First-principles data

PBEsol+D3(BJ) predicts that the CaMg2Bi2 (0001) surface in #164 (15.2 Å thin film) has a CBM depth below vacuum of 3.14 eV.
DFT-r2SCAN gives the SiGeC2 (100) surface in #115 (hydrogen-terminated film, 4.7 Å thick) a CBM depth below vacuum of 1.98 eV.
HSE06@PBE predicts that a free-standing 2D crystal of Sn3GeSe4 (remark: doubtful) has a CBM depth below vacuum of 3.24 eV.
DFT (LDA) predicts that the (11-20) surface of CdHgAsI in R3m (9.2 Å film) has a CBM depth below vacuum of 4.45 eV.